Simulation summary

When the (210) surface of NbMn in Pm-3m (no spin) is calculated with r²SCAN, the E$_{vac}$ − E$_{F}$ is 4.02 eV.

We ran r²SCAN on hexagonal Hf$_{4}$AlC$_{3}$(10$\bar{1}$2) surface in No. 194 and found that its E$_{vac}$ − E$_{F}$ is 3.56 eV.

When monoclinic Sr$_{2}$Pd$_{2}$Sb(101) surface in No. 15 is calculated with r²SCAN, the E$_{vac}$ − E$_{F}$ is 3.21 eV.

When trigonal Zr$_{2}$C(0001) surface in No. 164 is calculated with r²SCAN, the E$_{vac}$ − E$_{F}$ is 3.69 eV.

We ran r²SCAN on tetragonal Ho$_{5}$Tl$_{2}$Ga(112) surface in No. 140 and found that its E$_{vac}$ − E$_{F}$ is 3.56 eV.

When orthorhombic SrMg$_{5}$Al$_{2}$(010) surface in No. 71 is calculated with r²SCAN, the E$_{vac}$ − E$_{F}$ is 3.43 eV.

We ran r²SCAN+rVV10 on hexagonal SrAl$_{5}$(10$\bar{1}$1) surface in No. 191 and found that its E$_{vac}$ − E$_{F}$ is 4.08 eV.

We ran r²SCAN on the (101) surface of ScNiSi in Pnma (no spin) and found that its E$_{vac}$ − E$_{F}$ is 3.34 eV.

When hexagonal Au$_{2}$Sb$_{3}$(0001) surface in No. 194 is calculated with r²SCAN+D4, the E$_{vac}$ − E$_{F}$ is 4.43 eV.

When monoclinic NaHf$_{3}$N$_{4}$(201) surface in No. 12 is calculated with r²SCAN, the E$_{vac}$ − E$_{F}$ is 1.66 eV.

We ran r²SCAN+rVV10 on monoclinic Ti$_{6}$ON$_{5}$(10$\bar{1}$) surface in No. 12 and found that its E$_{vac}$ − E$_{F}$ is 2.65 eV.

When orthorhombic La$_{3}$Pt$_{4}$Zn$_{7}$(123) surface in No. 71 is calculated with r²SCAN, the E$_{vac}$ − E$_{F}$ is 3.42 eV.

We ran r²SCAN on monoclinic RhAlSi(001) surface in No. 11 and found that its E$_{vac}$ − E$_{F}$ is 3.81 eV.

When the (0001) surface of Bi2Ga2Te5 in P-3m1 is calculated with LDA, the E$_{vac}$ − E$_{F}$ is 4.83 eV.

We ran r²SCAN on orthorhombic MoRu$_{3}$P$_{2}$(010) surface in No. 26 and found that its E$_{vac}$ − E$_{F}$ is 4.60 eV.

We ran r²SCAN on orthorhombic Sr$_{3}$Ga$_{4}$(001) surface in No. 71 and found that its E$_{vac}$ − E$_{F}$ is 2.54 eV.